monoclinic Ir2La6TeSe3 in C2/m, no. 12 / r²SCAN+rVV10 / bulk modulus K: 67 GPa
LaPtCuSi2 in I-4m2 / r²SCAN / bulk modulus K: 130 GPa
Mg2Te3O8 in C2/c / r²SCAN / bulk modulus K: 50 GPa
tetragonal Zn3CuRh4 in I4/mmm, no. 139 / r²SCAN / bulk modulus K: 198 GPa